ordered Mg$_{0.4}$Cd$_{0.6}$S$_{0.8}$Te$_{0.2}$ [I-4m2]
functional: PET-OMat-S (machine-learned potential)
modulus of rigidity (Hill average): 16.19 GPa
E$_{VRH}$: 43.75 GPa
second-order elastic constant C$_{11}$: 78.93 GPa
second-order elastic constant C$_{12}$: 29.31 GPa
second-order elastic constant C$_{13}$: 41.71 GPa
second-order elastic constant C$_{33}$: 58.70 GPa

CaCdO$_{2}$ [P-4m2]
functional: PET-OMat-S (machine-learned potential)
modulus of rigidity (Hill average): 19.47 GPa
E$_{VRH}$: 54.13 GPa
second-order elastic constant C$_{11}$: 123.9 GPa
second-order elastic constant C$_{12}$: 57.23 GPa
second-order elastic constant C$_{13}$: 75.35 GPa
second-order elastic constant C$_{33}$: 83.57 GPa

CuNiIr$_{2}$ [P-6m2]
functional: SevenNet-0 (machine-learned potential)
modulus of rigidity (Hill average): 62.14 GPa
E$_{VRH}$: 171.1 GPa
second-order elastic constant C$_{11}$: 374.2 GPa
second-order elastic constant C$_{12}$: 248.0 GPa
second-order elastic constant C$_{13}$: 149.9 GPa
second-order elastic constant C$_{33}$: 290.4 GPa

cubic diarsenic trioxide
functional: rev-vdW-DF2
modulus of rigidity (Hill average): 11.03 GPa
E$_{VRH}$: 26.33 GPa
second-order elastic constant C$_{11}$: 25.67 GPa
second-order elastic constant C$_{12}$: 8.61 GPa
second-order elastic constant C$_{44}$: 13.11 GPa
experimental value: As2O3 (amorphous): shear modulus 4.5 GPa, Young's modulus 11.9 GPa

fcc iridium [Fm-3m]
functional: PET-OMat-S (machine-learned potential)
modulus of rigidity (Hill average): 214.3 GPa
E$_{VRH}$: 529.8 GPa
second-order elastic constant C$_{11}$: 558.2 GPa
second-order elastic constant C$_{12}$: 222.5 GPa
second-order elastic constant C$_{44}$: 252.3 GPa
isotropic Poisson ratio (VRH): 0.236
experimental value: shear modulus 210 GPa (fcc, 293 K), Young's modulus 528 GPa (fcc, 293 K), C11 600 GPa (fcc, 298 K, adiabatic), C12 242 GPa (fcc, 298 K), C44 256 GPa (single crystal, 300 K), Poisson's ratio 0.26

Mn (manganese metal) [Im-3m]
functional: MEAM (force field)
modulus of rigidity (Hill average): 39.73 GPa
E$_{VRH}$: 108.7 GPa
second-order elastic constant C$_{11}$: 153.6 GPa
second-order elastic constant C$_{12}$: 127.9 GPa
second-order elastic constant C$_{44}$: 80.75 GPa
isotropic Poisson ratio (VRH): 0.367
experimental value: Mn (I-43m): shear modulus 77 GPa, Young's modulus 201 GPa (293 K), Poisson's ratio 0.24 (polycrystal, derived from measured elastic moduli)

Ba$_{3}$GeSe$_{4}$ [Pm-3m]
functional: PBEsol
modulus of rigidity (Hill average): 22.05 GPa
E$_{VRH}$: 56.52 GPa
second-order elastic constant C$_{11}$: 102.0 GPa
second-order elastic constant C$_{12}$: 13.81 GPa
second-order elastic constant C$_{44}$: 13.32 GPa

Ga$_{2}$AlLi$_{2}$As [P3m1]
functional: PET-OMAD-S (machine-learned potential)
modulus of rigidity (Hill average): 25.08 GPa
E$_{VRH}$: 64.75 GPa
second-order elastic constant C$_{11}$: 91.95 GPa
second-order elastic constant C$_{12}$: 48.69 GPa
second-order elastic constant C$_{13}$: 26.35 GPa
second-order elastic constant C$_{33}$: 82.74 GPa

ordered Cd$_{0.375}$Hg$_{0.375}$Zn$_{0.25}$Se [Cmm2]
functional: PET-OMat-S (machine-learned potential)
modulus of rigidity (Hill average): 17.23 GPa
E$_{VRH}$: 45.88 GPa
isotropic Poisson ratio (VRH): 0.332
polycrystalline longitudinal sound velocity: 3.325 km/s
polycrystalline transverse sound velocity: 1.669 km/s
elastic-constant Debye temperature T$_{D}$: 182.3 K

Ni$_{2}$PdCo [Pmm2]
functional: PET-OMat-S (machine-learned potential)
modulus of rigidity (Hill average): 69.26 GPa
E$_{VRH}$: 183.9 GPa
isotropic Poisson ratio (VRH): 0.328
polycrystalline longitudinal sound velocity: 5.282 km/s
polycrystalline transverse sound velocity: 2.672 km/s
elastic-constant Debye temperature T$_{D}$: 388.5 K

Ge$_{7}$C [P-43m]
functional: MACE-MPA-0 (machine-learned potential)
modulus of rigidity (Hill average): 29.01 GPa
E$_{VRH}$: 77.47 GPa
second-order elastic constant C$_{11}$: 104.7 GPa
second-order elastic constant C$_{12}$: 65.19 GPa
second-order elastic constant C$_{44}$: 37.50 GPa
isotropic Poisson ratio (VRH): 0.335

ordered PdPtGe$_{0.5}$Si$_{1.5}$ [Pm]
functional: PET-OMat-S (machine-learned potential)
modulus of rigidity (Hill average): 58.87 GPa
E$_{VRH}$: 156.1 GPa

ordered BiSbSe$_{1.5}$S$_{0.5}$Te [R3m]
functional: PET-OMAD-S+D3(BJ) (machine-learned potential)
modulus of rigidity (Hill average): 25.28 GPa
E$_{VRH}$: 64.13 GPa
ω$_{max}$(Γ) of the simulation cell: 222.3 cm^-1
energy relative to the Pm ordering: -1.749 meV atom⁻¹
isotropic Poisson ratio (VRH): 0.269

Co$_{4}$B$_{3}$ [C2/c]
functional: PET-OMat-S (machine-learned potential)
modulus of rigidity (Hill average): 96.14 GPa
E$_{VRH}$: 256.8 GPa
isotropic Poisson ratio (VRH): 0.336
polycrystalline longitudinal sound velocity: 7.107 km/s
polycrystalline transverse sound velocity: 3.535 km/s
elastic-constant Debye temperature T$_{D}$: 584.1 K

VMoF$_{6}$Cl$_{2}$ [Fm-3m]
functional: PET-OMat-S (machine-learned potential)
remark: not the ground state
modulus of rigidity (Hill average): 16.56 GPa
E$_{VRH}$: 46.82 GPa
second-order elastic constant C$_{11}$: 170.1 GPa
second-order elastic constant C$_{12}$: 50.75 GPa
second-order elastic constant C$_{44}$: 4.22 GPa

h-scandium mononitride
functional: PBE
modulus of rigidity (Hill average): 69.23 GPa
E$_{VRH}$: 181.2 GPa
isotropic Poisson ratio (VRH): 0.309